When CuPt3Sr2Si4 (P-4m2) is calculated with r2SCAN meta-GGA, the energy of formation is -0.83 eV/atom. When CaTi2N3 (P-3m1) is calculated with r2SCAN meta-GGA, the energy of formation is -1.73 eV/atom. When W2TaB4 (Immm) is calculated with r2SCAN meta-GGA, the energy of formation is -0.51 eV/atom. When Ag3GeS4 (I-42m) is calculated with r²SCAN+rVV10, the energy of formation is -0.21 eV/atom. We ran r2SCAN meta-GGA on SnScO2 (R-3m) and found that its energy of formation is -2.64 eV/atom. When GaSc3C3 (Pmma) is calculated with r²SCAN+rVV10, the energy of formation is -0.58 eV/atom. When Sc2SiTe (I41/amd) is calculated with r2SCAN meta-GGA, the energy of formation is -1.02 eV/atom. We ran r2SCAN meta-GGA on Pd23Fe30 (R-3) and found that its energy of formation is -0.02 eV/atom. When perovskite cerium(III) vanadium(III) oxide (Pnma) is calculated with r2SCAN meta-GGA, the energy of formation is -3.25 eV/atom. When MnSn2 (manganese distannide) (I4/mcm) is calculated with r2SCAN meta-GGA, the energy of formation is 0.01 eV/atom. In experiments on it, the formation enthalpy is -27.4 kJ/mol (tetragonal, 298 K). When Al2Cu5Pt (Pbam) is calculated with r2SCAN meta-GGA, the energy of formation is -0.34 eV/atom. We ran r²SCANh on BiZn8In7Al8O32 (C2/m) and found that its energy of formation is -2.23 eV/atom. When BiCd24Be7Se32 (P-43m) is calculated with GGA-PBEsol, the energy of formation is -0.55 eV/atom. We ran r2SCAN meta-GGA on HfPdGe (P21/m) and found that its energy of formation is -0.86 eV/atom. When Al3PtPa2 (P63/mmc) is calculated with r2SCAN meta-GGA, the energy of formation is -0.68 eV/atom. When lanthanum hafnium oxide pyrochlore is calculated with PBE0, the energy of formation is -3.71 eV/atom.